Computed values

[r2SCAN] C-substituted GaAlAs₂ (P-4m2, 1.56% of As atoms replaced, dopant density 3.4×10²⁰ cm⁻³), ordered alloy, periodic array of neutral dopants, at the undoped r2SCAN lattice, site symmetry mm2 (remark: not checked against measurements): average C nearest-neighbor distance = 2.040 Å, minimum nearest-neighbor bond length d_min of C = 2.020 Å, largest first-shell C–neighbor separation = 2.060 Å, off-site displacement of the carbon atom = 0.03 Å, mean bond distance between the atom to be replaced and its first neighbours in the perfect host crystal = 2.457 Å